At the HSE level, ZrTi3Si4 (Pm, No. 6) shows a calculated E_gap of 0.0 eV.

At the r²SCAN level, Rh2TiIn (P4/mmm) shows a volume-normalized absorption cross section of a small nanosphere in water (400–700 nm) of 9.5 μm²/μm³ and a volume-normalized absorption cross section of a small nanosphere in water (700–1350 nm) of 5.7 μm²/μm³.

At the r²SCAN level, Na3YbF7 (Cm, No. 8) shows an average volume per atom of 14 A^3/atom.

At the r²SCAN level, ScCoAl (Amm2) shows a formation energy of -0.4 eV/atom.